First-principles data

When monoclinic Ga$_{2}$S$_{3}$ is calculated with DFT (r2SCAN), the theoretical density is 3.56 g/cm3, the formation energy with respect to competing phases is -32 meV/atom and the cohesive energy (E$_{coh}$) is 3.72 eV per atom. In experiments on it, the density is 3.74 g/cm³ (α, monoclinic) and the cohesive energy is 3.92 eV per atom (heats of formation).

When Ba$_{2}$GeP$_{2}$ (No. 14) is calculated with HSE06+D3, the net magnetization is 0.00 μB per atom.